Crystal; Symmetry; Functional; Remark; Result
CdGa6W3Zn2; Fmmm; HSE12; -; DOS within ~0.4 eV of EF 0.067 states/eV per atom
Se5TeTi3; P31m; r2SCAN+rVV10; -; "DOS within ~0.4 eV of EF 0.334 states/eV per atom; excess enthalpy over a mechanical mixture of P-3m1 TiTe2 and P-3m1 TiSe2 4.386 meV/atom"
GeMoO2; C2/m; r2SCAN+rVV10; doubtful; DOS within ~0.4 eV of EF 0.345 states/eV per atom
Ag3In3TiZn3Zr2; Cmm2; SOGGA; -; "DOS within ~0.4 eV of EF 0.490 states/eV per atom; excess enthalpy over a mechanical mixture of P4mm TiAgZnIn and P4mm ZrAgZnIn 2.776 meV/atom"